Simulation summary

Q: What does r2SCAN+rVV10 on r2SCAN geometries give for cleavage fracture on a (111) plane decorated with As_Al substitutional defects in cubic aluminum (Al) (Fm-3m, #225) (1 As per 4 primitive in-plane unit cells (planar density 3.63 × 10¹⁴ cm⁻²), electrically neutral cell, fracture plane between layers initially 2.30 Å apart) (remark: the same calculation in r2SCAN missed its lab check)?
A: The E_seg per As atom (bulk → relaxed cleavage surface, negative values weaken cohesion) is -0.82 eV and the relative change in relaxed cleavage energy compared with the pristine crystal is -21.8 %.

Task: estimate the r2SCAN+rVV10 on r2SCAN geometries result for cleavage fracture on a (100) plane decorated with As_Si substitutional defects in cubic silicon (Si) (Fd-3m, #227) (1 As per 4 primitive in-plane unit cells (planar density 1.69 × 10¹⁴ cm⁻²), electrically neutral cell, fracture plane between layers initially 1.36 Å apart) (remark: not checked against measurements).
Answer: E_seg per As atom (bulk → relaxed cleavage surface, negative values weaken cohesion) -1.63 eV, relative change in relaxed cleavage energy compared with the pristine crystal -13.8 % and relaxed work of separation W_sep (both surfaces combined) 2.76 J/m^2